Simulation summary

SrVTeO6 [P312, trigonal] by DFT-r2SCAN -> shear modulus μ 44.5 GPa, tensile modulus 117 GPa, Poisson's ratio 0.31, calculated density 4.87 g/cm^3, inverse volume compressibility 92.4 GPa, universal anisotropy factor AU 1.7
La2TiIr3P4 [P-4m2, tetragonal] by DFT-r2SCAN -> formation energy per atom -1.21 eV per atom
SrMgCuZn2 [Imm2, orthorhombic] by DFT-r2SCAN -> unscreened plasma frequency 6.03 eV, rms band velocity at the Fermi level 7.37 ×10⁵ m/s, ρ0λ product 10.7 ×10⁻¹⁶ Ω m², minimum plasma frequency 5.72 eV, largest principal plasma frequency 6.24 eV, figure of merit ρλ along the optimal transport axis 9.70 ×10⁻¹⁶ Ω m²
NbNiGa [F-43m, cubic] by DFT-r2SCAN -> C11 290 GPa, C12 112 GPa, C44 95.6 GPa
C13H14FeO5 [P-1, triclinic] by r2SCAN+rVV10 -> H–C nearest-neighbor distance 1.08 Å, C–O nearest-neighbor distance 1.15 Å, shortest C–C distance 1.41 Å, Fe–C nearest-neighbor distance 1.76 Å
Ni5CuGa3 [P63/mcm] by DFT-r2SCAN -> EFG tensor eigenvalue Vzz for Cu -1.78 ×10²¹ V/m², electric field gradient asymmetry η at the copper nucleus 0.00, abs(CQ) for Cu 9.48 MHz, highest-frequency Cu NQR line 4.74 MHz, EFG tensor eigenvalue Vzz for Ga 5.06 ×10²¹ V/m², electric field gradient asymmetry η at the gallium nucleus 0.46
NbS2BrCl [P-1, triclinic] by r2SCAN+rVV10 -> effective electron mass along a direction 10° from [010] 0.83 m0, electron effective mass at 14° from the normal to the bc plane 1.7 m0, me* (5° from c*) 10 m0
PdRh3Te8 [C2/m, monoclinic] by r2SCAN+rVV10 -> palladium 4d density of states at the Fermi energy per eV per palladium atom 0.12, rhodium 4d density of states at the Fermi energy per eV per rhodium atom 0.30, tellurium 5s density of states at the Fermi energy per eV per tellurium atom 0.014, tellurium 5p density of states at the Fermi energy per eV per tellurium atom 0.48
TlP15 [P-1, triclinic] by r2SCAN+rVV10 -> V/N 22.6 Å^3/atom
La2NiAgZn [P21/m] by DFT-r2SCAN -> La 5d electron count per atom (filled states) 2.4, band center ε_5d − EF of occupied La states -1.85 eV, La 4f electron count per atom (filled states) 0.2, band center ε_4f − EF of occupied La states -1.54 eV, Ni 3d electron count per atom (filled states) 8.8, band center ε_3d − EF of occupied Ni states -1.95 eV
Cs2KV3F12 [P-1] by r2SCAN+U -> compression modulus 32 GPa
BaNiSi3 [I4mm, tetragonal] by DFT-r2SCAN -> average Bader volume of Ba 22.6 Å3, average Bader volume of Ni 15.6 Å3, average Bader volume of Si 18.1 Å3
AgCu2PdF8 [C2/m, monoclinic] by r2SCAN+U -> μ_Ag 0.49 Bohr magnetons, μ_Cu -0.76 Bohr magnetons, μ_Pd 1.30 Bohr magnetons
Ag2ZrSn [P4/mmm, tetragonal] by DFT-r2SCAN -> shear modulus μ 37.8 GPa, tensile modulus 101 GPa, Poisson's ratio 0.33, calculated density 8.82 g/cm^3, inverse volume compressibility 99.2 GPa, universal anisotropy factor AU 2.3
Ba3PI2 [C2/m, monoclinic] by DFT-HSE06 -> theoretical band gap with SOC 0.00 eV
FrV2Cl8 [C2/m] by r2SCAN+U+rVV10 -> ⟨q_Bader⟩(Fr) 0.92 e, ⟨q_Bader⟩(V) 1.80 e, ⟨q_Bader⟩(Cl) -0.57 e
CsSi(P2O7)F [P2_1, monoclinic] by DFT-r2SCAN -> hull distance 0.0 meV per atom, cohesive energy 5.39 eV per atom, calculated density 3.36 g/cm^3
SrPdUO6 [P-31c] by DFT-r2SCAN -> mh (∥ ab) 2.1 m0, hole effective mass along [001] 2.1 m0
Cu2AsS4 [I-42m, tetragonal] by DFT-r2SCAN -> compression modulus 44 GPa
Zr2WZn [P4/mmm, tetragonal] by DFT-r2SCAN -> product of resistivity and electron mean free path along the least favourable axis 15.5 ×10⁻¹⁶ Ω m²
Ba2AcSbO6 [C2/m, monoclinic] by DFT-r2SCAN -> EFG tensor eigenvalue Vzz for Ba -5.79 ×10²¹ V/m², electric field gradient asymmetry η at the barium nucleus 0.81, abs(CQ) for Ba 33.0 MHz, highest-frequency Ba NQR line 18.2 MHz, EFG tensor eigenvalue Vzz for Ac -11.8 ×10²¹ V/m², electric field gradient asymmetry η at the actinium nucleus 0.51
CaPt2Sb2 [P2_1/m, monoclinic] by DFT-r2SCAN -> real relative permittivity (n² − k²) at 633 nm -4.9, ε″(633 nm) 12
TeS7Cl2 [Pnma, orthorhombic] by r2SCAN+rVV10 -> ⟨q_Bader⟩(Te) 1.30 e, ⟨q_Bader⟩(S) -0.03 e, ⟨q_Bader⟩(Cl) -0.54 e
MoFe2Ni [I-4m2, tetragonal] by DFT-r2SCAN -> Mo 4d electron count per atom (filled states) 5.4, band center ε_4d − EF of occupied Mo states -3.26 eV, Fe 3d electron count per atom (filled states) 6.7, band center ε_3d − EF of occupied Fe states -2.77 eV, Ni 3d electron count per atom (filled states) 8.8, band center ε_3d − EF of occupied Ni states -2.43 eV